Calculated properties

HZO [Pc, No. 7], Al–La complex (Al_Zr–La_Zr), polar orthorhombic phase, Hf and Zr in alternate (001) planes, charge -1, spin 1/2, about C1 symmetry, nucleus: O with 1 Al at 1.87 Å, 1 O at 2.09 Å, 1 Hf at 2.12 Å and 1 La at 2.46 Å, 2.09 Å from the atom with the most spin by HSE06 (remark: this charge is never the stable one) -> principal component of A(¹⁷O) with the smallest absolute value -1.07 MHz, ¹⁷O principal hyperfine coupling constant (middle by magnitude) -1.76 MHz, largest-magnitude principal value of the ¹⁷O hyperfine tensor -219 MHz, core contribution to the ¹⁷O Fermi contact term 61.9 MHz
monoclinic zirconia [P21/c, No. 14], F–Nb complex (F_O–Nb_Zr), charge 0, spin 1, on the O site with 3 Zr at a mean 2.09 Å, about C1 symmetry, nucleus: O with 3 Zr at 2.14 to 2.27 Å and 1 Nb at 2.28 Å, 2.28 Å from the atom with the most spin by HSE06 -> principal component of A(¹⁷O) with the smallest absolute value -0.28 MHz, ¹⁷O principal hyperfine coupling constant (middle by magnitude) -1.10 MHz, largest-magnitude principal value of the ¹⁷O hyperfine tensor 3.27 MHz, core contribution to the ¹⁷O Fermi contact term 0.64 MHz
hafnon (hafnium silicate), Si–Si complex (Si_Hf–Si_Hf), charge -1, spin 1/2, about C1 symmetry, nucleus: O with 2 Si at 1.60 to 1.63 Å, 2.75 Å from the atom with the most spin by HSE06 (remark: this charge is never the stable one) -> principal component of A(¹⁷O) with the smallest absolute value -61.2 MHz, ¹⁷O principal hyperfine coupling constant (middle by magnitude) -61.3 MHz, largest-magnitude principal value of the ¹⁷O hyperfine tensor -80.9 MHz, core contribution to the ¹⁷O Fermi contact term 3.93 MHz
rutile GeO2 [P42/mnm], Al on Ge's site next to Si on Ge's site, charge 0, spin 1/2, about Cs symmetry, nucleus: O with 3 Ge at 1.89 to 1.90 Å, 2.7 Å from the atom with the most spin, mean of 2 alike by HSE06 -> principal component of A(¹⁷O) with the smallest absolute value 1.70 MHz, ¹⁷O principal hyperfine coupling constant (middle by magnitude) 2.00 MHz, largest-magnitude principal value of the ¹⁷O hyperfine tensor -9.89 MHz, core contribution to the ¹⁷O Fermi contact term 2.93 MHz
magnesium oxide, Nb at the Mg position (Nb_Mg), charge +1, spin 1, about D4h symmetry, nucleus: O with 1 Nb at 2.11 Å and 5 Mg at 2.12 to 2.15 Å, 2.11 Å from the atom with the most spin, mean of 4 alike by HSE06 -> principal component of A(¹⁷O) with the smallest absolute value 3.41 MHz, ¹⁷O principal hyperfine coupling constant (middle by magnitude) 4.47 MHz, largest-magnitude principal value of the ¹⁷O hyperfine tensor -7.31 MHz, core contribution to the ¹⁷O Fermi contact term 1.69 MHz
alpha-quartz SiO2 [P3221], Os on Si's site, charge +2, spin 1, about C2 symmetry, nucleus: O with 1 Si at 1.72 Å and 1 Os at 1.77 Å, 1.77 Å from the atom with the most spin, mean of 2 alike by HSE06 (remark: the ground state is unsure) -> principal component of A(¹⁷O) with the smallest absolute value 7.80 MHz, ¹⁷O principal hyperfine coupling constant (middle by magnitude) -14.1 MHz, largest-magnitude principal value of the ¹⁷O hyperfine tensor -24.1 MHz, core contribution to the ¹⁷O Fermi contact term 12.5 MHz
tetragonal strontium titanate, Cr at the Ti position (Cr_Ti), charge 0, spin 1, about C1 symmetry, nucleus: O with 1 Ti at 1.89 Å, 1 Cr at 1.97 Å and 2 Sr at 2.69 to 2.70 Å, 1.97 Å from the atom with the most spin by HSE06 (remark: some of the distortion may be the host's own) -> principal component of A(¹⁷O) with the smallest absolute value -0.05 MHz, ¹⁷O principal hyperfine coupling constant (middle by magnitude) 0.55 MHz, largest-magnitude principal value of the ¹⁷O hyperfine tensor 5.14 MHz, core contribution to the ¹⁷O Fermi contact term 0.91 MHz
α-alumina, Cl–Ga complex (Cl_O–Ga_Al), charge 0, spin 1/2, about C1 symmetry, nucleus: O with 3 Al at 1.81 to 1.93 Å and 1 Ga at 1.90 Å, 1.9 Å from the atom with the most spin by HSE06 (remark: this charge is never the stable one) -> principal component of A(¹⁷O) with the smallest absolute value -136 MHz, ¹⁷O principal hyperfine coupling constant (middle by magnitude) -136 MHz, largest-magnitude principal value of the ¹⁷O hyperfine tensor -194 MHz, core contribution to the ¹⁷O Fermi contact term 13.6 MHz
monoclinic HfO2 [P21/c], Ca on Hf's site next to interstitial Cu, charge 0, spin 1/2, about C1 symmetry, nucleus: O with 1 Cu at 1.94 Å and 3 Hf at 2.15 to 2.21 Å, 1.94 Å from the atom with the most spin by HSE06 -> principal component of A(¹⁷O) with the smallest absolute value -26.2 MHz, ¹⁷O principal hyperfine coupling constant (middle by magnitude) -26.4 MHz, largest-magnitude principal value of the ¹⁷O hyperfine tensor -72.4 MHz, core contribution to the ¹⁷O Fermi contact term 12.1 MHz
β-gallium oxide [C2/m, No. 12], N–Zn complex (N_O–Zn_Ga), charge +2, spin 1, on the Ga site with 4 O at a mean 1.84 Å and the O site with 3 Ga at a mean 1.91 Å, about C1 symmetry, nucleus: O with 3 Ga at 1.85 to 1.94 Å, 2.68 Å from the atom with the most spin by HSE06 (remark: the ground state is unsure) -> principal component of A(¹⁷O) with the smallest absolute value -1.54 MHz, ¹⁷O principal hyperfine coupling constant (middle by magnitude) -1.68 MHz, largest-magnitude principal value of the ¹⁷O hyperfine tensor -9.33 MHz, core contribution to the ¹⁷O Fermi contact term 1.96 MHz
anatase TiO2 [I41/amd], Co on Ti's site, charge +1, spin 1, about Cs symmetry, nucleus: O with 1 Co at 1.85 Å and 2 Ti at 1.97 Å, 1.85 Å from the atom with the most spin by HSE06 (remark: a lower, rearranged state exists) -> principal component of A(¹⁷O) with the smallest absolute value 0.07 MHz, ¹⁷O principal hyperfine coupling constant (middle by magnitude) 7.42 MHz, largest-magnitude principal value of the ¹⁷O hyperfine tensor -7.96 MHz, core contribution to the ¹⁷O Fermi contact term 0.49 MHz
zircon (ZrSiO4), vacant O site (Va_O), charge +1, spin 1/2, about Cs symmetry, nucleus: O with 1 Si at 1.66 Å and 2 Zr at 2.16 to 2.27 Å, 3.92 Å from the atom with the most spin by HSE06 (remark: this charge is never the stable one) -> principal component of A(¹⁷O) with the smallest absolute value -4.42 MHz, ¹⁷O principal hyperfine coupling constant (middle by magnitude) -4.62 MHz, largest-magnitude principal value of the ¹⁷O hyperfine tensor -8.78 MHz, core contribution to the ¹⁷O Fermi contact term 0.63 MHz
4H-silicon carbide [P63mc, No. 186], Ga–O complex (Ga_Si–O_C), 4H polytype, charge 0, spin 1/2, on the hexagonal site of Si and the quasi-cubic site of C, about C1 symmetry, nucleus: O with 2 Si at 1.76 Å and 1 Ga at 2.15 Å, part of the defect, 2.45 Å from the atom with the most spin by HSE06 -> principal component of A(¹⁷O) with the smallest absolute value -236 MHz, ¹⁷O principal hyperfine coupling constant (middle by magnitude) -236 MHz, largest-magnitude principal value of the ¹⁷O hyperfine tensor -258 MHz, core contribution to the ¹⁷O Fermi contact term 1.15 MHz